When Cu4MgO5 (space group I4/m) is calculated with HSE06, the calculated smallest valence-to-conduction band separation at the same k-point is 3.19 eV. We ran r²SCAN on Ir<sub>5</sub>Mn<sub>3</sub> (space group Cmmm, No. 65) and found that its cell volume per atom is 14 Å³/atom.